PET-OMat-S (machine-learned potential) predicts that a neutral Ag monovacancy in NaAg2 intermetallic (No. 227) (Ag-rich limit, 24-atom supercell) has a defect formation energy of 0.7 eV. GGA-PBEsol gives the (010) surface plane of Fe5Ni intermetallic (No. 65) (7.8 Å thick film) a magnetization M of 2.2 μB/atom.